Compound, System, Functional, Remark, Free-surface segregation energy from a substitutional site in bulk Mo (negative if bound) (solute left where the cleavage finds it) [eV]
Sb at the bcc Mo Σ13 (510)[001] symmetric tilt boundary, solute coverage of one atom per 0.76 nm², r2SCAN meta-GGA, not checked against measurements, -3.18